| compound | system | method | remark | result |
|---|---|---|---|---|
| gaseous InEt2 | name: diethylindium | G0W0@ωB97X-D3(BJ)//ωB97X-D3(BJ) | not checked against measurements | binding energy of occupied level 7 (counted from the highest, with levels of like energy grouped) 12.8 eV; binding energy of occupied level 8 (counted from the highest, with levels of like energy grouped) 14.3 eV; binding energy of occupied level 9 (counted from the highest, with levels of like energy grouped) 14.5 eV; binding energy of occupied level 10 (counted from the highest, with levels of like energy grouped) 14.9 eV; binding energy of occupied level 11 (counted from the highest, with levels of like energy grouped) 19.7 eV; binding energy of occupied level 12 (counted from the highest, with levels of like energy grouped) 23.3 eV |
| gaseous Mo(OMe)4 | name: tetramethoxomolybdenum | G0W0@ωB97X-D3(BJ)//ωB97X-D3(BJ) | not checked against measurements; a ground state's spin is unsure | binding energy of occupied level 7 (counted from the highest, with levels of like energy grouped) 14.6 eV; binding energy of occupied level 8 (counted from the highest, with levels of like energy grouped) 15.1 eV; binding energy of occupied level 9 (counted from the highest, with levels of like energy grouped) 15.2 eV; binding energy of occupied level 10 (counted from the highest, with levels of like energy grouped) 15.5 eV; binding energy of occupied level 11 (counted from the highest, with levels of like energy grouped) 15.5 eV; binding energy of occupied level 12 (counted from the highest, with levels of like energy grouped) 15.8 eV |
| gaseous FeF(CO)2 | name: dicarbonylfluoroiron | G0W0@ωB97X-D3(BJ)//ωB97X-D3(BJ) | not checked against measurements; a ground state's spin is unsure | binding energy of occupied level 7 (counted from the highest, with levels of like energy grouped) 11.3 eV; binding energy of occupied level 8 (counted from the highest, with levels of like energy grouped) 12.5 eV; binding energy of occupied level 9 (counted from the highest, with levels of like energy grouped) 13.1 eV; binding energy of occupied level 10 (counted from the highest, with levels of like energy grouped) 13.2 eV; binding energy of occupied level 11 (counted from the highest, with levels of like energy grouped) 13.4 eV; binding energy of occupied level 12 (counted from the highest, with levels of like energy grouped) 13.8 eV |
| gaseous NbF4 | name: niobium tetrafluoride | G0W0@ωB97X-D3(BJ)//ωB97X-D3(BJ) | not checked against measurements | binding energy of occupied level 7 (counted from the highest, with levels of like energy grouped) 36.2 eV; binding energy of occupied level 8 (counted from the highest, with levels of like energy grouped) 36.9 eV |